Calculated properties

According to PET-OMat-S (machine-learned potential), a neutral B vacancy in Ga2Al3BAs6 [Cm] (72-atom cell, from the pure elements) has a formation energy E_f of 0.69 eV.
At the r2SCAN level, a neutral Cu vacancy defect (next to 8 Au and 4 Cu) in InCu3Au4 [C2/m, #12] (32 atoms per supercell, pure elements as reference) shows a formation energy E_f of 0.42 eV.
According to MACE-MPA-0 (machine-learned potential), the neutral Rb self-interstitial in Rb2UO4 (rubidium uranate) [I4/mmm, #139] (35 atoms per supercell, pure elements as reference) has a formation energy E_f of 0.36 eV.
At the PET-OMat-S (machine-learned potential) level, neutral Nb on the W site in WNbTa2C2 [P3m1, #156] (24 atoms per supercell, pure elements as reference) shows a formation energy E_f of -0.71 eV.
At the r2SCAN level, a neutral O vacancy defect (site 2 of 4) in CuLa3O6 [Cmc21, #36] (40 atoms per supercell, pure elements as reference) shows a formation energy E_f of 1.03 eV.
At the r²SCAN+D3(BJ) level, a neutral Hf vacancy defect (site 2 of 3) in Hf3Se2Te4 [P3m1, #156] (36 atoms per supercell, pure elements as reference) shows a formation energy E_f of 5.07 eV.
At the PBEsol level, the neutral Fe self-interstitial in Fe2YO4 [C2/m, #12] (28 atoms per supercell, pure elements as reference) (remark: doubtful) shows a formation energy E_f of 1.87 eV.
At the PBEsol level, a neutral Mo vacancy defect in Ir2MnMo [P4/mmm, #123] (32 atoms per supercell, pure elements as reference) (remark: doubtful) shows a formation energy E_f of 2.64 eV.
At the r2SCAN level, a neutral Co vacancy (next to 10 Co and 2 Ta) in TaCo8 [I4/mmm] (27-atom cell, Ta-rich) shows a formation energy E_f of 1.41 eV.
At the PET-OMat-S (machine-learned potential) level, neutral Co on the Cu site in Cu2CoZr [I4/mmm, #139] (36 atoms per supercell, pure elements as reference) shows a formation energy E_f of 0.14 eV.
At the HSE06 level, neutral Zn on the Al site (site 3 of 3) in Al4ZnAg3Ba2 [P-4m2, #115] (30 atoms per supercell, pure elements as reference) (remark: doubtful: it includes the strain energy of another functional's geometry) shows a formation energy E_f of -0.11 eV.
According to r2SCAN, a neutral Ir vacancy defect (site 1 of 2) in Ir6CrV [P-6m2, #187] (24 atoms per supercell, pure elements as reference) has a formation energy E_f of 2.71 eV.
At the PBEsol level, a neutral Ni vacancy defect in Al3NiHf2 [R-3m, #166] (24 atoms per supercell, pure elements as reference) shows a formation energy E_f of 2.60 eV.
At the r2SCAN level, a neutral Ge interstitial in SrGeN2 [P21/c] (32-atom cell, from the pure elements) shows a formation energy E_f of 4.35 eV.
At the r2SCAN level, a neutral Au vacancy (site 3 of 3) in Au5Ag [P4/mmm] (24-atom cell, Ag-rich) shows a formation energy E_f of 0.61 eV.
According to PBEsol, a neutral O vacancy defect in InWBa2O6 [Fm-3m, #225] (30 atoms per supercell, pure elements as reference) has a formation energy E_f of 4.27 eV.
At the PBEsol level, a neutral interstitial Cu atom in WNbSi3C5 [P3m1, #156] (40 atoms per supercell, pure elements as reference) (remark: doubtful: the cells may differ in a second way, such as a distortion that only some of them made, so their differences needn't come from the stated change) shows a formation energy E_f of -0.04 eV.
According to MS1, the neutral Pt self-interstitial in PdPt7Ge2Si6 [Pm, #6] (32 atoms per supercell, pure elements as reference) (remark: doubtful: it includes the strain energy of another functional's geometry) has a formation energy E_f of 0.98 eV.
According to PBEsol, neutral Al on the Ru site (next to 6 Al, 6 Ru and 2 Ta) in Al4Ru5Ta [P-1, #2] (30 atoms per supercell, pure elements as reference) has a formation energy E_f of 0.53 eV.
At the MS-PBEl level, a neutral Sn vacancy defect in SnPb3SSe3 [Amm2, #38] (32 atoms per supercell, pure elements as reference) (remark: doubtful: it includes the strain energy of another functional's geometry) shows a formation energy E_f of 1.06 eV.
At the r²SCAN+SOC level, a neutral Ti vacancy defect (14-fold site) in GaTi4C2 [Cmcm, #63] (42 atoms per supercell, pure elements as reference) shows a formation energy E_f of 3.93 eV.
According to r²SCAN+SOC, neutral Ge on the Pd site in PdIrGe2 [Pmn21, #31] (32 atoms per supercell, pure elements as reference) (remark: doubtful: it includes the strain energy of another functional's geometry) has a formation energy E_f of 2.69 eV.
At the HSE06 level, a neutral Au vacancy (next to 2 Ag, 8 Au and 2 Zr) in ZrAu6Ag [C2/m] (32-atom cell, from the pure elements) (remark: doubtful: it includes the strain energy of another functional's geometry) shows a formation energy E_f of 1.21 eV.
According to r²SCAN+D3(BJ)-ATM, a neutral Cs vacancy defect (8-fold site) in AgCs3F4 [Immm, #71] (32 atoms per supercell, pure elements as reference) has a formation energy E_f of 4.54 eV.